{"compound": "BaSe2S", "space_group": "Cmm2", "method": "r²SCAN+rVV10", "total magnetic moment per atom [Bohr magnetons per atom]": 0.00}
{"compound": "Ti3CuLa5O15", "space_group": "P3c1", "method": "r²SCAN+U", "remark": "the magnetic order is undecided", "total magnetic moment per atom [Bohr magnetons per atom]": 0.08}
{"compound": "AgSi3As5", "space_group": "P2/c", "method": "r²SCAN+rVV10", "total magnetic moment per atom [Bohr magnetons per atom]": 0.00}
{"compound": "GaSiO5B", "space_group": "C2/c", "method": "r2SCAN meta-GGA", "total magnetic moment per atom [Bohr magnetons per atom]": 0.00}
{"compound": "InPd11Ni4", "space_group": "I4/mmm", "method": "r2SCAN meta-GGA", "total magnetic moment per atom [Bohr magnetons per atom]": 0.39}
{"compound": "GaIrAg2", "space_group": "Amm2", "method": "r2SCAN meta-GGA", "total magnetic moment per atom [Bohr magnetons per atom]": 0.00}
{"compound": "Tc2CaBaO6", "space_group": "R3", "method": "r2SCAN meta-GGA", "total magnetic moment per atom [Bohr magnetons per atom]": 0.00}
{"compound": "Ga4PdCr6", "space_group": "P4/mmm", "method": "r2SCAN meta-GGA", "remark": "the magnetic order is undecided", "total magnetic moment per atom [Bohr magnetons per atom]": 0.03}
{"compound": "Sn5CoLi2", "space_group": "C2", "method": "r2SCAN meta-GGA", "total magnetic moment per atom [Bohr magnetons per atom]": 0.00}
{"compound": "Co2Mo2Zr3Si2", "space_group": "P21", "method": "r2SCAN meta-GGA", "total magnetic moment per atom [Bohr magnetons per atom]": 0.00}
{"compound": "CaMnTiN3", "space_group": "C2/m", "method": "r²SCAN+rVV10", "total magnetic moment per atom [Bohr magnetons per atom]": 0.00}
{"compound": "NiCrGdSmSi4", "space_group": "Pmmn", "method": "r2SCAN meta-GGA", "remark": "4f moments left out", "total magnetic moment per atom [Bohr magnetons per atom]": 0.00}
{"compound": "NiLa3O4", "space_group": "P-3m1", "method": "r2SCAN meta-GGA", "remark": "the magnetic order is undecided", "total magnetic moment per atom [Bohr magnetons per atom]": 0.02}
{"compound": "Ti6CrFe5N2", "space_group": "R-3m", "method": "r2SCAN meta-GGA", "total magnetic moment per atom [Bohr magnetons per atom]": 0.46}
{"compound": "BiInNb3", "space_group": "P4/nmm", "method": "r²SCAN+rVV10", "total magnetic moment per atom [Bohr magnetons per atom]": 0.00}
{"compound": "MgRu5", "space_group": "Pbcm", "method": "r2SCAN meta-GGA", "remark": "the magnetic order is undecided", "total magnetic moment per atom [Bohr magnetons per atom]": 0.02}